First-principles data

Sr4SbAsO (#107), Sr vacancy defect (v_Sr), Wyckoff position 4b at (0, 0.5, 0.16)
functional: r2SCAN+rVV10 with HSE06 band edges
remark: further charges may be stable
spectral width of the emission at T = 300 K (e⁻ capture, initial q = -1): 0.32 eV

Sr6SnO8 (strontium tin oxide) (#225), Mn incorporated on the Sn sublattice (Mn_Sn)
functional: r2SCAN with HSE06 band edges
remark: further charges may be stable
no. of unpaired e⁻ (charge +1): 2
no. of unpaired e⁻ (charge 0): 3